First-principles data

crystal, case, functional, remark, "isotropic part of the 73Ge hyperfine tensor at the atom with the largest spin, charge state +1 [MHz]"
model 2 of a normal Ge-Ge bond with 2 extra H atoms near the GeO2/Ge(001) interface, "in the germanium, 0.0 Å away from interface 1", hybrid DFT (HSE06), one site in one model; the passivant doesn't stay bonded at the defect; the defect moves or rebonds away from this site; this method missed its lab check, -300.0